With rev-vdW-DF2, we obtain for substitutional zinc on the aluminum site (Zn_{Al}) in HfRuCoAl (space group F-43m) (sublattice concentration 1/8) a DOS near E_F (about ±0.4 eV) of 0.373 states/eV per atom.